{"formula": "La6Ga2C", "sg": "P21/c", "xc": "DFT (r2SCAN)", "states at the Fermi level per eV per atom of its element (La 5d)": 0.90, "states at the Fermi level per eV per atom of its element (La 4f)": 0.095, "states at the Fermi level per eV per atom of its element (Ga 4s)": 0.015, "states at the Fermi level per eV per atom of its element (Ga 4p)": 0.42, "states at the Fermi level per eV per atom of its element (C 2p)": 0.20}
{"formula": "tetragonal Nb2Ir2In", "sg": "P4/mbm, No. 127", "xc": "DFT (r2SCAN)", "plasma frequency [eV]": 3.77, "rms Fermi velocity [×10⁵ m/s]": 4.42, "resistivity times mean free path [×10⁻¹⁶ Ω m²]": 16.2, "lowest plasma frequency [eV]": 3.63, "highest plasma frequency [eV]": 4.02, "resistivity times mean free path along best axis [×10⁻¹⁶ Ω m²]": 13.9}